First-principles data

## H3O⁺-assisted cleavage of the Si-O bond in the HSQ model cluster SiH2(OH)-OSiH3 by aqueous HF, 1 M pre-complexed etchant, +3 explicit H2O, associative route
PBE0-D3(BJ)/SMD//B3LYP-D4 results
remark: this method missed its lab check
free energy of activation ΔG_act (25 °C, max. rise from reactants or any prior minimum): 60.2 kJ mol⁻¹
log10(k_Eyring/s⁻¹) per bond at 25 °C with 1 mol/L pre-associated etchant: 2.2

## gaseous SnCl2(OMe), name: dichloro(methoxo)tin
ωB97X-D3(BJ) results
vibrational zero-point energy: 1.195 eV
smallest harmonic wavenumber: 66 1/cm
highest vibrational frequency in the harmonic approximation: 3126 1/cm